Compound & Symmetry & Functional & Position of the strongest infrared absorption band [1/cm] & IR intensity of the most intense mode [km/mol] & Combined IR intensity of all vibrational modes [km/mol] & Highest infrared-active longitudinal optical mode frequency [1/cm] \\
\hline
Cs$_{2}$KMnC$_{6}$N$_{6}$ & P2$_{1}$/c & r2SCAN and HSE06 & 2141 & 178 & 1274 & 2163 \\
Sr3CoON2 & P4/mmm & r2SCAN and HSE06 & 177 & 1245 & 4889 & 802 \\
Cr$_{5}$P$_{4}$O$_{16}$ & P-1 & r2SCAN+U and HSE06 & 927 & 2733 & 19627 & 1251 \\
Sc$_{2}$Pt$_{2}$O$_{7}$ & Fd-3m & r2SCAN meta-GGA & 370 & 3025 & 7672 & 727 \\
AuK$_{3}$Se$_{2}$ & R-3c & r2SCAN+rVV10 and r2SCAN & 140 & 166 & 503 & 252 \\
monoclinic Li$_{3}$BN$_{2}$ & - & r2SCAN meta-GGA & 1744 & 1103 & 3989 & 1823 \\
GdO2 & C2/m & r2SCAN and HSE06 & 263 & 512 & 1810 & 573 \\
InScAg$_{2}$S$_{4}$ & I-4 & r2SCAN meta-GGA & 345 & 923 & 2539 & 392 \\
Hf$_{3}$SiO$_{8}$ & P-43m & r2SCAN meta-GGA & 580 & 6082 & 11907 & 894 \\
LaSF & P6$_{3}$/mmc & r2SCAN meta-GGA & 168 & 747 & 1498 & 403 \\
Ge$_{2}$SeS & R3m & r2SCAN+rVV10 and r2SCAN & 228 & 543 & 874 & 355 \\
LaF3 & P63cm & r2SCAN meta-GGA & 226 & 300 & 1316 & 453 \\
rhombohedral AlBiO$_{3}$ & - & r2SCAN meta-GGA & 127 & 1297 & 5258 & 685 \\
SnO$_{2}$ & Pbcn & r2SCAN meta-GGA & 544 & 446 & 2258 & 745 \\
BaWTeO5F2 & P21/c & r2SCAN meta-GGA & 605 & 1224 & 7913 & 939 \\
K$_{2}$HAsO$_{4}$·6H$_{2}$O & Cc & r2SCAN meta-GGA & 3224 & 3491 & 24424 & 3579 \\
AlCuTeS & Cc & r2SCAN meta-GGA & 413 & 399 & 1224 & 450 \\
ScKS$_{2}$ & R-3m & r2SCAN meta-GGA & 216 & 1743 & 2054 & 375 \\
NiCo5O12 & P-1 & r2SCAN+U+rVV10 and HSE06 & 596 & 4960 & 12942 & 730 \\
Th$_{2}$FeSe$_{5}$ & C2/c & r2SCAN and HSE06 & 137 & 493 & 2743 & 228 \\
MgZn$_{2}$As$_{2}$O$_{8}$ & P2$_{1}$/c & r2SCAN meta-GGA & 845 & 1199 & 6642 & 932 \\
Al$_{2}$CaTe$_{4}$ & P4/nbm & r2SCAN+rVV10 and r2SCAN & 289 & 939 & 2352 & 373 \\
AgKO & I4/mmm & r2SCAN meta-GGA & 502 & 468 & 667 & 547 \\
InMnTeO$_{6}$ & Pc & r2SCAN+U and HSE06 & 429 & 1428 & 7525 & 781 \\